First-principles data

Y3MnInS7 (P63) by r2SCAN -> energy of formation -1.81 eV per atom
Rb2Cr2O7 (C2/c) by r2SCAN -> electron mass (at 28° from the normal to the ab plane) 13 m_e, electron mass (along [10−1]) 18 m_e, electron mass (along b) 29 m_e
Sc8GaAl2 (Immm) by r2SCAN -> mean Bader basin volume (Sc) 16.0 Å³, mean Bader basin volume (Ga) 36.5 Å³, mean Bader basin volume (Al) 38.2 Å³
Rb<sub>2</sub>K<sub>2</sub>RuO<sub>4</sub> (C2/m), 99Ru Mössbauer spectrum by r2SCAN -> isomer shift against Ru metal (Ru) 0.41 mm/s, quadrupole coupling (Ru) 0.13 mm/s, field gradient Vzz (Ru) 1.66 ×10²¹ V/m², field gradient's asymmetry (Ru) 0.37
YScPt<sub>2</sub>Ga<sub>4</sub> (Amm2) by r2SCAN -> plasma frequency 4.23 eV, rms Fermi velocity 5.84 ×10⁵ m/s, resistivity times mean free path 17.0 ×10⁻¹⁶ Ω m², lowest plasma frequency 3.57 eV, highest plasma frequency 4.97 eV, resistivity times mean free path along best axis 12.2 ×10⁻¹⁶ Ω m²
RhCu<sub>5</sub>Au<sub>6</sub> (Immm) by r2SCAN -> states at Fermi level with spin-orbit coupling 0.40 per eV per atom
C7H7ClO2S (P21/c) by r2SCAN+rVV10 -> hole mass (at 4° from a) 8.4 m_e, hole mass (along b) 14 m_e, hole mass (at 4° from the normal to the ab plane) 21 m_e
C<sub>8</sub>H<sub>5</sub>FO<sub>4</sub> (P2<sub>1</sub>/m) by r2SCAN+rVV10 shifted to the HSE06 gap -> refractive index at 589 nm (at 30° from a) 1.46, refractive index at 589 nm (at 27° from c) 1.96, refractive index at 589 nm (along b) 1.96